formula	symmetry	case	theory	result
molybdenum diphosphide	#36	+1.5% strain applied along the [100] axis	DFT (r2SCAN)	distance from phosphorus to the furthest atom in its first coordination sphere 2.159 Å; mean transverse strain ε<sub>trans</sub> -0.323 %
InGa5P2As4	Pm	+2.4% biaxial strain in the (001) plane	hybrid DFT (HSE06)	distance from phosphorus to the furthest atom in its first coordination sphere 2.564 Å; perpendicular strain ε<sub>⊥</sub> along the (001) normal -1.051 %
C2H8FN4O4P	Cc	-1.6% uniaxial strain along [001]	HSE06+D3	distance from phosphorus to the furthest atom in its first coordination sphere 1.572 Å; mean transverse strain ε<sub>trans</sub> 0.318 %
Ga5P3As2	C2	-2% biaxial strain in the (010) plane	DFT (r2SCAN)	distance from phosphorus to the furthest atom in its first coordination sphere 2.353 Å; perpendicular strain ε<sub>⊥</sub> along the (010) normal 1.661 %